Calculated properties

Within SevenNet-l3i5 (machine-learned potential), an alpha-CdSO4(100) slab (13.1 Å film) is found to have an E_surf of 0.32 J m-2. a FeLaSi(100) slab (P4/nmm) (12.1 Å film) was studied in revPBE (remark: doubtful: it includes the strain energy of another functional's geometry), where its E_surf equals 1.25 J m-2. Within DFT (LDA), an epsilon-TiO(10-11) slab (9.5 Å film) (remark: doubtful: it includes the strain energy of another functional's geometry) is found to have an E_surf of 2.08 J m-2. a Cu2Ni(111) slab (Fm-3m) (15.9 Å film) was studied in vdW-DF-cx (remark: doubtful: it includes the strain energy of another functional's geometry), where its E_surf equals 1.33 J m-2. a ZnHgCdTe3(010) slab (Imm2) (11.4 Å film) was studied in PBE+D3(BJ) (remark: doubtful: it includes the strain energy of another functional's geometry), where its E_surf equals 0.35 J m-2. a TlCu2Te2(100) slab (I4/mmm) (7.8 Å film) was studied in MACE-MPA-0 (machine-learned potential), where its E_surf equals 0.22 J m-2. a LN-type SnZnO3(11-20) slab (8.0 Å film) was studied in PET-MAD-S 1.6 (machine-learned potential), where its E_surf equals 1.57 J m-2. a Zn2Mg2STe3(010) slab (Cm) (6.4 Å film) was studied in PET-OMAD-S (machine-learned potential), where its E_surf equals 0.33 J m-2.